Computed values

Q: What does r2SCAN give for Mo2SSe3 (P3m1) (remark: doubtful: it includes the strain energy of another functional's geometry)?
A: The energy of formation is -0.8 eV/atom.

Q: What does rVV10 give for ScB3N4 (Imm2)?
A: The energy of formation is -0.5 eV/atom.

Task: estimate the rVV10 result for GeWS2Se2 (Cm).
Answer: energy of formation -0.4 eV/atom

Q: What does r2SCAN give for 15R-carborundum (R3m) (remark: doubtful: it includes the strain energy of another functional's geometry)?
A: The energy of formation is -0.4 eV/atom.
Experiment gives it a formation enthalpy of -65.6 kJ/mol (15R, 298 K).

Q: What does PBE+D3(BJ) give for Zn3N2O8 (P21/c) (remark: doubtful: it includes the strain energy of another functional's geometry)?
A: The energy of formation is -0.5 eV/atom.

Q: What does SCAN give for HfWO5 (C2) (remark: doubtful: it includes the strain energy of another functional's geometry)?
A: The energy of formation is -2.9 eV/atom.

Task: estimate the PBE result for a two-dimensional (2D) nanosheet of WSSe.
Answer: energy of formation -0.4 eV/atom

Task: estimate the MACE-MPA-0+D3(BJ) (machine-learned potential) result for HfSi2O6 (C2).
Answer: energy of formation -3.1 eV/atom

Task: estimate the PET-OMat-S (machine-learned potential) result for TaW2MoS8 (P3m1) (remark: doubtful: it includes the strain energy of another functional's geometry).
Answer: energy of formation -0.9 eV/atom

Task: estimate the LDA result for Hf4ZrN5 (I4/mmm).
Answer: energy of formation -2.2 eV/atom

Task: estimate the PBE+U result for Li2Mn3VO8 (Cmc21).
Answer: energy of formation -2.2 eV/atom

Q: What does SevenNet-l3i5 (machine-learned potential) give for YLuAl2O6 (P21/c)?
A: The energy of formation is -3.1 eV/atom.

Task: estimate the PET-OMat-S (machine-learned potential) result for Mo5Ge3 (P63/mcm).
Answer: energy of formation 0.0 eV/atom

Q: What does PET-OMat-S (machine-learned potential) give for PtPdCo2Ge4 (Pm)?
A: The energy of formation is -0.3 eV/atom.

Q: What does PBE+D3(BJ) give for Ta3VSe8 (P3m1)?
A: The energy of formation is -0.8 eV/atom.

Q: What does r2SCAN give for LaYSc2O6 (P4/mmm)?
A: The energy of formation is -3.5 eV/atom.

Q: What does PBEsol give for Ge3Sn (Cmmm)?
A: The energy of formation is 0.2 eV/atom.

Task: estimate the LDA result for InGaAl2S6 (Cm).
Answer: energy of formation -0.9 eV/atom

Task: estimate the RPBE result for YInN2 (R-3m).
Answer: energy of formation -0.6 eV/atom

Task: estimate the PBE+U result for Ba2LaNi3O7 (Pmmm).
Answer: energy of formation -2.2 eV/atom

Q: What does r2SCAN give for WMoO6 (P4mm) (remark: doubtful: it includes the strain energy of another functional's geometry)?
A: The energy of formation is -2.2 eV/atom.

Task: estimate the WC result for La2CoAlO6 (P4/mmm) (remark: doubtful: it includes the strain energy of another functional's geometry).
Answer: energy of formation -2.8 eV/atom

Task: estimate the PBE+rVV10L result for Ca3Ag3PAs2 (P-6) (remark: doubtful: it includes the strain energy of another functional's geometry).
Answer: energy of formation -0.8 eV/atom

Task: estimate the PBE result for InCuO (P4322) (remark: doubtful: it includes the strain energy of another functional's geometry).
Answer: energy of formation -0.4 eV/atom

Q: What does PET-MAD-S 1.6+D3(BJ) (machine-learned potential) give for InSbI6 (R3)?
A: The energy of formation is -0.8 eV/atom.

Q: What does PBE give for Ga2InN3 (I4/mmm)?
A: The energy of formation is 0.2 eV/atom.

Task: estimate the vdW-DF result for Na2NbSbO6 (R-3) (R-3 site ordering, fraction of unlike pairs = 100%) (remark: doubtful: it includes the strain energy of another functional's geometry).
Answer: energy of formation -2.1 eV/atom

Q: What does AM05 give for Cs2SnBr4Cl2 (I4/mmm)?
A: The energy of formation is -1.5 eV/atom.

Task: estimate the PBEsol result for Nb5P6 (P63/mcm).
Answer: energy of formation -0.8 eV/atom

Task: estimate the r2SCAN result for HfSnS4 (P-3m1) (remark: doubtful: it includes the strain energy of another functional's geometry).
Answer: energy of formation -1.2 eV/atom

Task: estimate the SevenNet-l3i5 (machine-learned potential) result for HfPtSi (Pnma).
Answer: energy of formation -1.1 eV/atom

Q: What does rev-vdW-DF2 give for CoNi3Si8 (I4/mmm) (remark: doubtful: it includes the strain energy of another functional's geometry)?
A: The energy of formation is -0.4 eV/atom.